Computed values

Task: estimate the r2SCAN+rVV10 result for GeOF$_{2}$ (Pnnm).
Answer: calculated density 4.90 g/cm³ and atomisation energy per atom 4.45 eV per atom

Q: What does DFT-r2SCAN give for Ag$_{3}$CrF$_{6}$ (R$\bar{3}$c)?
A: The calculated density is 5.61 g/cm³, the E$_{hull}$ (compound itself excluded from the hull) is 31 meV atom⁻¹ and the atomisation energy per atom is 3.68 eV per atom.

Q: What does DFT-PBEsol give for Cr$_{2}$Al$_{3}$SiC (Fd$\bar{3}$m)?
A: The calculated density is 4.23 g/cm³, the E$_{hull}$ (compound itself excluded from the hull) is 496 meV atom⁻¹ and the DOS(E$_{F}$) is 0.58 per eV per atom.

Q: What does r2SCAN+rVV10 give for Sb$_{2}$O$_{3}$(SO$_{4}$)$_{2}$ (R32)?
A: The calculated density is 4.39 g/cm³, the E$_{hull}$ (compound itself excluded from the hull) is -51 meV atom⁻¹ and the atomisation energy per atom is 4.25 eV per atom.

Q: What does DFT-r2SCAN give for Ag$_{3}$TaTe$_{3}$Se (Cmc2$_{1}$)?
A: The calculated density is 6.15 g/cm³, the E$_{hull}$ (compound itself excluded from the hull) is 10 meV atom⁻¹ and the atomisation energy per atom is 3.56 eV per atom.

Q: What does DFT-r2SCAN give for Zr$_{4}$NbHgCdTlB$_{8}$ (P3m1)?
A: The calculated density is 8.35 g/cm³, the E$_{hull}$ (compound itself excluded from the hull) is 70 meV atom⁻¹, the atomisation energy per atom is 5.90 eV per atom and the DOS(E$_{F}$) is 0.20 per eV per atom.

Q: What does DFT-r2SCAN give for LaPt$_{3}$Be$_{2}$ (Imm2)?
A: The calculated density is 12.87 g/cm³, the E$_{hull}$ (compound itself excluded from the hull) is 295 meV atom⁻¹, the atomisation energy per atom is 5.49 eV per atom and the DOS(E$_{F}$) is 0.48 per eV per atom.

Task: estimate the DFT-r2SCAN result for FeWN$_{2}$ (P6$_{3}$mc).
Answer: calculated density 10.61 g/cm³, atomisation energy per atom 5.94 eV per atom and DOS(E$_{F}$) 0.128 per eV per atom

Task: estimate the DFT-r2SCAN result for BaY$_{4}$Pt$_{5}$ (Pnma).
Answer: calculated density 10.40 g/cm³, E$_{hull}$ (compound itself excluded from the hull) 22 meV atom⁻¹, atomisation energy per atom 5.93 eV per atom and DOS(E$_{F}$) 0.55 per eV per atom

Task: estimate the DFT-r2SCAN result for Ta3NbSi2 (Cmmm).
Answer: calculated density 11.91 g/cm³, E$_{hull}$ (compound itself excluded from the hull) 14 meV atom⁻¹, atomisation energy per atom 7.22 eV per atom and DOS(E$_{F}$) 0.50 per eV per atom

Task: estimate the DFT-r2SCAN result for Cu$_{17}$SiP$_{9}$ (I$\bar{4}$m2).
Answer: calculated density 6.27 g/cm³, E$_{hull}$ (compound itself excluded from the hull) 31 meV atom⁻¹, atomisation energy per atom 3.86 eV per atom and DOS(E$_{F}$) 0.31 per eV per atom

Q: What does DFT-r2SCAN give for IrCuGe$_{2}$ (Pmc2$_{1}$)?
A: The calculated density is 10.95 g/cm³, the atomisation energy per atom is 4.80 eV per atom and the DOS(E$_{F}$) is 0.299 per eV per atom.

Task: estimate the DFT-r2SCAN result for Rh$_{6}$GeAs$_{3}$ (P$\bar{6}$m2).
Answer: calculated density 9.31 g/cm³, E$_{hull}$ (compound itself excluded from the hull) 56 meV atom⁻¹, atomisation energy per atom 5.00 eV per atom and DOS(E$_{F}$) 0.37 per eV per atom

Task: estimate the DFT-r2SCAN result for BeRh$_{2}$S$_{4}$ (Fd$\bar{3}$m).
Answer: calculated density 5.03 g/cm³, E$_{hull}$ (compound itself excluded from the hull) 67 meV atom⁻¹ and atomisation energy per atom 4.51 eV per atom

Q: What does DFT-r2SCAN give for CaCoC$_{2}$ (Amm2)?
A: The calculated density is 4.07 g/cm³, the E$_{hull}$ (compound itself excluded from the hull) is 57 meV atom⁻¹, the atomisation energy per atom is 5.62 eV per atom and the DOS(E$_{F}$) is 0.11 per eV per atom.

Task: estimate the DFT-r2SCAN result for Ba$_{4}$GaON$_{3}$ (Pbca).
Answer: calculated density 5.87 g/cm³, E$_{hull}$ (compound itself excluded from the hull) 50 meV atom⁻¹ and atomisation energy per atom 4.24 eV per atom

Task: estimate the DFT-r2SCAN result for pyrochlore Sn$_{2}$Ta$_{2}$O$_{7}$.
Answer: calculated density 7.87 g/cm³, E$_{hull}$ (compound itself excluded from the hull) 137 meV atom⁻¹ and atomisation energy per atom 6.21 eV per atom
In experiments on Sn2Ta2O7 (Fd-3m), the density is 8.33 g/cm³ (sukulaite, synthetic).

Task: estimate the DFT-r2SCAN result for YPd$_{2}$ (Fd$\bar{3}$m).
Answer: calculated density 8.95 g/cm³, E$_{hull}$ (compound itself excluded from the hull) 107 meV atom⁻¹, atomisation energy per atom 4.91 eV per atom and DOS(E$_{F}$) 0.42 per eV per atom

Task: estimate the r2SCAN+rVV10 result for hafnium disulfide (Ibam).
Answer: calculated density 4.77 g/cm³, E$_{hull}$ (compound itself excluded from the hull) 444 meV atom⁻¹ and atomisation energy per atom 5.64 eV per atom
As measured, HfS2 (P-3m1) has a density of 6.03 g/cm³.

Task: estimate the DFT-r2SCAN result for FeAl$_{2}$Si (P6$_{3}$/mmc).
Answer: calculated density 4.36 g/cm³, E$_{hull}$ (compound itself excluded from the hull) -1 meV atom⁻¹, atomisation energy per atom 4.37 eV per atom and DOS(E$_{F}$) 0.31 per eV per atom

Q: What does DFT-r2SCAN give for ScGa$_{3}$ (P6$_{3}$/mmc)?
A: The calculated density is 6.16 g/cm³, the E$_{hull}$ (compound itself excluded from the hull) is 48 meV atom⁻¹, the atomisation energy per atom is 3.60 eV per atom and the DOS(E$_{F}$) is 0.31 per eV per atom.

Task: estimate the r2SCAN+rVV10 result for rock-salt CaSe (Fm-3m).
Answer: calculated density 3.84 g/cm³, E$_{hull}$ (compound itself excluded from the hull) -394 meV atom⁻¹ and atomisation energy per atom 4.79 eV per atom
As measured, CaSe (Fm-3m) has a density of 3.8 g/cm³ and a cohesive energy of 185 kcal/mol (six-coordinate structure).

Task: estimate the DFT-r2SCAN result for CrCo$_{2}$Pd$_{4}$ (C2/m).
Answer: calculated density 10.09 g/cm³, E$_{hull}$ (compound itself excluded from the hull) 90 meV atom⁻¹, atomisation energy per atom 4.20 eV per atom and DOS(E$_{F}$) 0.79 per eV per atom

Task: estimate the DFT-r2SCAN result for ScSi (I41/amd).
Answer: calculated density 3.36 g/cm³, E$_{hull}$ (compound itself excluded from the hull) 31 meV atom⁻¹, atomisation energy per atom 5.19 eV per atom and DOS(E$_{F}$) 0.64 per eV per atom
As measured, ScSi (Cmcm) has a density of 3.363 g/cm³ (X-ray).